a free-standing (0001) film of 12 cation layers cut from layered hexagonal (P63/mmc) AlN, indexed on a 3.3 × 3.3 × 4.1 Å cell, bare by r²SCAN+rVV10 (remark: not checked against measurements) → average bond length in cation layer 1 from the surface (averaged over both surfaces) 1.922 Å, average bond length in cation layer 2 from the surface (averaged over both surfaces) 1.945 Å, average bond length in cation layer 3 from the surface (averaged over both surfaces) 1.942 Å, average bond length in cation layer 4 from the surface (averaged over both surfaces) 1.943 Å, average bond length in cation layer 5 from the surface (averaged over both surfaces) 1.943 Å, average bond length in cation layer 6 from the surface (averaged over both surfaces) 1.943 Å
a free-standing (011) film of 8 cation layers cut from polar orthorhombic (Pca21) HfO2, polar axis c, 1×2 cell, with 1 × (OH⁻ added on the positive face and H⁺ added on the negative face) per 74 Å² cell by r²SCAN+rVV10 (remark: not checked against measurements) → layer-averaged bond length for cation layer 1 (layer 1 at the positive polar face) 2.072 Å, layer-averaged bond length for cation layer 2 (layer 1 at the positive polar face) 2.135 Å, layer-averaged bond length for cation layer 3 (layer 1 at the positive polar face) 2.124 Å, layer-averaged bond length for cation layer 4 (layer 1 at the positive polar face) 2.128 Å, layer-averaged bond length for cation layer 5 (layer 1 at the positive polar face) 2.125 Å, layer-averaged bond length for cation layer 6 (layer 1 at the positive polar face) 2.126 Å
M-phase (P21/c) Hf0.5Zr0.5O2 (100) film with 6 layers of metal ions and vacuum on both sides, bare, with alternating planes of hafnium and zirconium by r²SCAN+rVV10 (remark: not checked against measurements) → average bond length in cation layer 1 from the surface (averaged over both surfaces) 2.078 Å, average bond length in cation layer 2 from the surface (averaged over both surfaces) 2.130 Å, average bond length in cation layer 3 from the surface (averaged over both surfaces) 2.135 Å
a free-standing (001) film of 6 cation layers cut from antipolar orthorhombic (Pbca) ZrO2, indexed on a 10.1 × 5.3 × 5.1 Å cell, at -3% biaxial strain, bare by r²SCAN+rVV10 (remark: not checked against measurements) → average bond length in cation layer 1 from the surface (averaged over both surfaces) 2.062 Å, average bond length in cation layer 2 from the surface (averaged over both surfaces) 2.124 Å, average bond length in cation layer 3 from the surface (averaged over both surfaces) 2.124 Å
a free-standing (01-12) film of 8 cation layers cut from α (corundum, R-3c) Al2O3, indexed on a 4.8 × 4.8 × 13.0 Å cell, bare by r²SCAN+rVV10 (remark: not checked against measurements) → average bond length in cation layer 1 from the surface (averaged over both surfaces) 1.852 Å, average bond length in cation layer 2 from the surface (averaged over both surfaces) 1.910 Å, average bond length in cation layer 3 from the surface (averaged over both surfaces) 1.891 Å, average bond length in cation layer 4 from the surface (averaged over both surfaces) 1.899 Å
a free-standing (112) film of 6 cation layers cut from anatase (I41/amd) TiO2, with 3 HF taken up on each face per 29 Å² cell by r²SCAN+rVV10 (remark: not checked against measurements) → average bond length in cation layer 1 from the surface (averaged over both surfaces) 1.912 Å, average bond length in cation layer 2 from the surface (averaged over both surfaces) 1.945 Å, average bond length in cation layer 3 from the surface (averaged over both surfaces) 1.946 Å
free-standing SnO2 in the rutile structure (P42/mnm, (101) slab, thickness = 6 cation layers), with 1 × (2 N in place of 3 O) per side per cell, in-plane cell area 27 Å² by r²SCAN+rVV10 (remark: not checked against measurements) → average bond length in cation layer 1 from the surface (averaged over both surfaces) 2.058 Å, average bond length in cation layer 2 from the surface (averaged over both surfaces) 2.092 Å, average bond length in cation layer 3 from the surface (averaged over both surfaces) 2.061 Å
(11-20)-cut slab of B4 (wurtzite, P63mc) ZnO with 3 cationic layers and vacuum on both sides, bare surfaces by r²SCAN+rVV10 (remark: not checked against measurements) → average bond length in cation layer 1 from the surface (averaged over both surfaces) 1.895 Å, average bond length in cation layer 2 from the surface (averaged over both surfaces) 1.970 Å